| compound | symmetry | theory | B/G ratio | compressional wave velocity [km/s] | v$_{t}$ [km/s] | mean sound speed [km/s] | Debye temperature (Θ$_{D}$) [K] | minimum lattice thermal conductivity [W/(m·K)] |
|---|---|---|---|---|---|---|---|---|
| trigonal CaHfTeO$_{6}$ | P$\bar{3}$1c | r2SCAN | 1.98 | 5.42 | 2.98 | 3.32 | 414 | 1.1 |